First-principles data

| Crystal | Case | Theory | Remark | O 1s binding energy (referenced to the vacuum level of the adsorbate-free surface, calibrated to one measured line) [eV] | O 1s binding energy shift relative to the substrate peak [eV] |
|---|---|---|---|---|---|
| bare monoclinic HfO2(001) | surface O atom (bonded to 2 Hf, and to In of the adsorbate; level with the adsorbate-free surface's top heavy atom) beside intact adsorbed InMe3, coverage 0.95 per nm² | HSE06 ΔSCF on r2SCAN+rVV10 geometries | its lab check passed, but had no case like this; the surface is metastable, as it has a lower form | 535.50 | -0.54 |